Computed values

[mBEEF] Cs2Sr2AsSb (space group P4mm), neutral Sr interstitial, 24-atom cell, from the pure elements (remark: doubtful: it includes the strain energy of another functional's geometry): formation enthalpy = 2.1 eV
[PBEsol+D3(BJ)] ordered AlP0.4Sb0.6 (space group I-4m2), neutral aluminum monovacancy (site 2 of 3), 50-atom cell, from the pure elements (remark: doubtful: it includes the strain energy of another functional's geometry): formation enthalpy = 2.2 eV
[r²SCAN+SOC] N4Nb3V (space group P3m1), neutral niobium monovacancy (site 3 of 3), 32-atom cell, from the pure elements: formation enthalpy = 3.1 eV
[r²SCAN] Ruddlesden-Popper Al2Gd2O7Sr, neutral gadolinium on the strontium site, 48-atom cell, from the pure elements: formation enthalpy = 1.0 eV
[r²SCAN] BaF5Ti (space group C2/c), neutral fluorine monovacancy (site 1 of 3), 42-atom cell, from the pure elements: formation enthalpy = 6.4 eV
[LDA] Pt4S2Se3Te3 (space group Pm), neutral Se-on-Te antisite (site 3 of 3), 24-atom cell, from the pure elements (remark: doubtful: it includes the strain energy of another functional's geometry): formation enthalpy = 0.0 eV
[GGA-PBEsol] CoCu3Ni4 (space group P2/m), neutral nitrogen interstitial defect, 32-atom cell, from the pure elements: formation enthalpy = 0.0 eV
[r²SCAN] BaGe2Pd (space group R-3m), neutral germanium monovacancy, 52-atom cell, from the pure elements: formation enthalpy = 1.2 eV